r²SCAN gives K2LaAgI6 (space group P-3m1) a lowest optical-branch frequency at the BZ center (negative for an imaginary mode) of -30.79 1/cm, a mean electronic dielectric constant ε∞ of 3.490, a mean long-wavelength refractive index of 1.868 and a Δn (ne − no) of 0.057. PBEsol gives VBiO5 (space group C2/c) a lowest optical-branch frequency at the BZ center (negative for an imaginary mode) of 31.15 1/cm. PET-MAD-S 1.6 (machine-learned potential) predicts that InAl4NAs4 (space group R3m) has a lowest optical-branch frequency at the BZ center (negative for an imaginary mode) of 45.97 1/cm. PBEsol gives Ag2In (space group Cmcm) (remark: doubtful: the k-mesh, or the interpolation on it, may be too coarse) a lowest optical-branch frequency at the BZ center (negative for an imaginary mode) of 65.55 1/cm. PBEsol predicts that Zn2HgAsI3 (space group Pm) (+0.8% biaxial strain in the (010) plane) has a lowest optical-branch frequency at the BZ center (negative for an imaginary mode) of 22.99 1/cm. HISS predicts that Hf2VMo2 (space group R-3m) has a lowest optical-branch frequency at the BZ center (negative for an imaginary mode) of 117.4 1/cm. r²SCAN+rVV10 predicts that CdPb2As2 (space group R-3m) has a lowest optical-branch frequency at the BZ center (negative for an imaginary mode) of 43.01 1/cm. PBEsol predicts that ZrAl (space group Cmcm) (on the lattice of ZrSi) has a lowest optical-branch frequency at the BZ center (negative for an imaginary mode) of 136.7 1/cm. PBEsol0+SOC predicts that CsRbCd2P2 (space group P4mm) (+1.6% biaxial strain in the (001) plane, other dimensions held) has a lowest optical-branch frequency at the BZ center (negative for an imaginary mode) of 61.44 1/cm. r²SCAN predicts that LiPd2Sn (space group Fm-3m) has a lowest optical-branch frequency at the BZ center (negative for an imaginary mode) of 113.8 1/cm. PBEsol predicts that Hf2Pb (space group Cmcm) has a lowest optical-branch frequency at the BZ center (negative for an imaginary mode) of 66.49 1/cm. r²SCAN predicts that Rb4AuCl3 (space group Cmmm) has a lowest optical-branch frequency at the BZ center (negative for an imaginary mode) of 31.31 1/cm, a mean electronic dielectric constant ε∞ of 2.562 and a mean long-wavelength refractive index of 1.601. SOGGA gives AlB2-type CrB2 (+2.25% biaxial strain in the (11-20) plane) a lowest optical-branch frequency at the BZ center (negative for an imaginary mode) of 401.2 1/cm. CHGNet 0.3.0+D3(BJ) (machine-learned potential) predicts that 2H-SnS2 (space group P-3m1) (-1.6% biaxial strain in the (10-10) plane) has a lowest optical-branch frequency at the BZ center (negative for an imaginary mode) of 139.5 1/cm. PBEsol predicts that HfWGa4 (space group F-43m) has a lowest optical-branch frequency at the BZ center (negative for an imaginary mode) of -25.54 1/cm. MACE-MPA-0 (machine-learned potential) gives CdMnCr4Se8 (space group F-43m) (on the lattice of MgMnCr4Se8) a lowest optical-branch frequency at the BZ center (negative for an imaginary mode) of 74.18 1/cm. PBEsol gives RbScS2 (space group P-3m1) a lowest optical-branch frequency at the BZ center (negative for an imaginary mode) of 72.89 1/cm, a lattice thermal conductivity (κxx + κyy + κzz)/3 at 300 K of 4.483 W m-1 K-1, a 300 K lattice thermal conductivity (LTC) transverse to the c axis of 5.165 W m-1 K-1, a c-axis κ_lat at 300 K of 3.118 W m-1 K-1 and an isotropic average of the lattice thermal conductivity tensor at 300 K in the absence of isotopic disorder of 4.508 W m-1 K-1. HSE06 predicts that Ag2Hg2Sc2TeS5 (space group P1) has a lowest optical-branch frequency at the BZ center (negative for an imaginary mode) of 26.21 1/cm. Stillinger-Weber (force field) gives Cd4SSeTe2 (space group R3m) (+1% biaxial strain in the (0001) plane, other dimensions held) a lowest optical-branch frequency at the BZ center (negative for an imaginary mode) of 41.65 1/cm. HSE06 gives MnIr2Al3 (space group P4/mmm) (remark: doubtful: it relaxed to a cell whose proportions differ from the given one's by over 8%) a lowest optical-branch frequency at the BZ center (negative for an imaginary mode) of 87.55 1/cm. PET-OMAD-S (machine-learned potential) gives W4Ag (space group I4/m) a lowest optical-branch frequency at the BZ center (negative for an imaginary mode) of 129.0 1/cm. r²SCAN predicts that Cd2Hg2SeS2Te (space group Pm) (-1% uniaxial strain along [010]) (remark: doubtful: differences from other cells or methods may come from unequal k-meshes, smearings or other settings) has a lowest optical-branch frequency at the BZ center (negative for an imaginary mode) of 13.11 1/cm. HSE06 gives AgMg2GaO4 (space group I-42m) a lowest optical-branch frequency at the BZ center (negative for an imaginary mode) of 90.58 1/cm. HSE06 gives SrPtO3 (space group P63mc) (on the lattice of SrNiO3) a lowest optical-branch frequency at the BZ center (negative for an imaginary mode) of -68.90 1/cm.